formula & case & theory & remark & result \\
\hline
boundary diffusion of Al along the Σ5 (001) TGB in face-centered cubic Rh & - & RPBE & the same calculation in r2SCAN missed its lab check & Q = E_f + Em along [310] (E_f = 0 if no defect must form) 1.61 eV; Q = E_f + Em along [1̄30] (E_f = 0 if no defect must form) 1.62 eV; activation energy in the easiest direction minus the bulk value -1.60 eV; Qgb,min − Q_bulk + E_seg -1.74 eV \\
Si diffusion along the Σ17 (530)[001] symmetric tilt grain boundary in bcc Mo & - & r²SCAN & this method missed its lab check & Q = E_f + Em along [001] (E_f = 0 if no defect must form) 2.06 eV; Q = E_f + Em along [35̄0] (E_f = 0 if no defect must form) 2.72 eV; activation energy in the easiest direction minus the bulk value -2.18 eV; Qgb,min − Q_bulk + E_seg -2.81 eV \\
boundary diffusion of F in hcp Ru along the (202̄1)[12̄10] symmetric tilt boundary & - & r²SCAN & this method missed its lab check & Q = E_f + Em along [12̄10] (E_f = 0 if no defect must form) 2.01 eV; Q = E_f + Em along [101̄4̄] (E_f = 0 if no defect must form) 3.64 eV; activation energy in the easiest direction minus the bulk value 0.08 eV; Qgb,min − Q_bulk + E_seg -1.58 eV \\
gallium diffusion along the CSL heterointerface of Ru(0001) and Ti-terminated TiN(111) & surface cell ratio 16:13, misorientation 13.9°, ε1 = 0.3% and ε2 = 0.3% in TiN & r²SCAN & this method missed its lab check; an idealized interface & Q = E_f + Em along [21̄1̄0] (E_f = 0 if no defect must form) 3.59 eV; Q = E_f + Em along [011̄0] (E_f = 0 if no defect must form) 3.59 eV; activation energy in the easiest direction minus the bulk value -1.07 eV; Qgb,min − Q_bulk + E_seg -1.60 eV \\
C diffusion along the Σ27 (115)[1-10] symmetric tilt grain boundary in fcc Cu & - & PBEsol & the same calculation in r2SCAN missed its lab check & Q = E_f + Em along [11̄0] (E_f = 0 if no defect must form) 0.45 eV; Q = E_f + Em along [552̄] (E_f = 0 if no defect must form) 1.58 eV; activation energy in the easiest direction minus the bulk value -0.75 eV; Qgb,min − Q_bulk + E_seg -1.34 eV \\
S diffusion along the coincidence interface of Ir(111) with N-terminated wurtzite AlN(000-1) & surface cell ratio 4:3, misorientation 30°, ε1 = 1% and ε2 = 1% in AlN & RPBE & the same calculation in r2SCAN missed its lab check; an idealized interface & Q = E_f + Em along [1̄01] (E_f = 0 if no defect must form) 1.35 eV; Q = E_f + Em along [12̄1] (E_f = 0 if no defect must form) 1.35 eV; activation energy in the easiest direction minus the bulk value -1.27 eV; Qgb,min − Q_bulk + E_seg -3.43 eV \\
Sc diffusion along the coincidence interface of Rh(111) with O-terminated α-quartz SiO2(0001) & matched at 13:4 surface cells, rotated by 13.9°, SiO2 strained by -1.5% and -1.5% & r²SCAN & this method missed its lab check; an idealized interface; metastable, as the host can rebuild around the defect & Q = E_f + Em along [1̄01] (E_f = 0 if no defect must form) 1.72 eV; Q = E_f + Em along [12̄1] (E_f = 0 if no defect must form) 1.72 eV; activation energy in the easiest direction minus the bulk value -1.79 eV; Qgb,min − Q_bulk + E_seg -4.87 eV \\
Pd diffusion along the Σ5 (210)[001] symmetric tilt grain boundary in fcc Ir & - & r²SCAN & this method missed its lab check & Q = E_f + Em along [001] (E_f = 0 if no defect must form) 3.12 eV; Q = E_f + Em along [12̄0] (E_f = 0 if no defect must form) 3.30 eV; activation energy in the easiest direction minus the bulk value -1.05 eV; Qgb,min − Q_bulk + E_seg -1.62 eV \\